Computed values

When a neutral vacant arsenic site (Va(As)) (next to 2 Ga and 2 In) in orthorhombic In3Ga5P5As3 (Pmm2, no. 25) (vs. pure elements, 32 atoms/cell) is calculated with HSE06 (remark: doubtful: it includes the strain energy of another functional's geometry), the defect formation enthalpy ΔH_f is 2.65 eV.

We ran SevenNet-0 (machine-learned potential) on a neutral vacant lanthanum site (Va(La)) in tetragonal MgLaPtGe2 (I-4m2, no. 119) (vs. pure elements, 25 atoms/cell) and found that its defect formation enthalpy ΔH_f is 3.42 eV.

When the (0001) facet of hexagonal VRh3 (P6_3/mmc, no. 194) (slab thickness = 8.5 Å) is calculated with PBEsol, the electron work function is 5.17 eV.

We ran r2SCAN on triclinic Y4Pt4GaSn5 (P1, no. 1) and found that its crystallographic density D_x is 9.782 g/cm³, its mean nearest-neighbour (NN) spacing is 2.782 angstrom, its length of lattice vector a is 5.727 angstrom, its length of lattice vector b is 7.504 angstrom, its unit-cell parameter c is 8.344 angstrom and its average nearest-neighbor distance around Ga (CN = 6) is 2.826 angstrom.

We ran r2SCAN on selenium substituting for sulfur (Se(S)) (next to 3 Co and 1 S) in rhombohedral Co3CuS8 (R-3, no. 148) (1 in every 16 substituted) and found that its length of lattice vector a is 7.901 angstrom, its unit-cell parameter c is 9.573 angstrom, its average bond length at the dopant site (4 nearest neighbors) is 2.365 angstrom and its ΔV_atom/V_atom is 1.198 %.

When a neutral vanadium antisite on the germanium site in cubic V6IrGe (Pm-3, no. 200) (vs. pure elements, 32 atoms/cell) is calculated with r2SCAN, the defect formation enthalpy ΔH_f is 0.84 eV.

When RbLi2SbBr6 (R-3) is calculated with MACE-MPA-0 (machine-learned potential), the lowest optical phonon frequency at Γ (imaginary shown as negative) is 39.18 cm⁻¹.

When antimony substituting for silicon (Sb(Si)) (site 4 of 6) in orthorhombic Si8CGe7 (Pmm2, no. 25) (1 in every 16 substituted) is calculated with LDA, the calculated E_LUMO − E_HOMO is 0.000 eV.

When orthorhombic TiS5 (Cmcm, no. 63) is calculated with rVV10, the enthalpy of formation is -0.72 eV atom⁻¹.

When the (001) facet of monoclinic NaGaAs (C2/m, no. 12) (slab thickness = 21.3 Å) is calculated with vdW-DF-C09 (remark: doubtful: it includes the strain energy of another functional's geometry), the specific surface energy is 0.34 J/m2.

When orthorhombic Fe3CoNi12 (Amm2, no. 38) is calculated with PBEsol, the atomic volume is 10.6 Å3/atom.

We ran r2SCAN on the (110) facet of tetragonal CaMgLa2 (P4mm, no. 99) (slab thickness = 5.2 Å) and found that its specific surface energy is 0.65 J/m2.